DFT results

ScCu9Ga2 in R-3m by GAM → DOS near EF (about ±0.4 eV) 0.467 states/eV per atom
InAl5N5As in No. 156 by vdW-DF3-opt1 → DOS near EF (about ±0.4 eV) 0.110 states/eV per atom